Simulation summary

Calculations on MnV3O9 (#15) with r²SCAN+U yield an average Bader charge of Mn of 1.96 e, an average Bader charge of V of 2.32 e and an average Bader charge of O of -0.99 e.
With r2SCAN, we obtain for ZrV2Ru5B2 (#127) an average Bader charge of Zr of 1.43 e, an average Bader charge of V of 1.21 e, an average Bader charge of Ru of -0.71 e and an average Bader charge of B of -0.17 e.